Pmc21 AlInN2(110) [wurtzite (10-10)] grown on R-3m RbPrSe2(10-11) by r2SCAN+rVV10 → work of separation 0.846 J/m^2, shortest distance across the interface 2.54 angstrom, dipole potential step across the interface 0.940 eV